First-principles data

Compound & Symmetry & Method & ΔE_mix vs. Cm TaNbWS6 and Cm TaNbWSe6 [meV/atom] \\
\hline
monoclinic WNbTaSe2S4 & Cm & PBE+D3(BJ) & 4.382 \\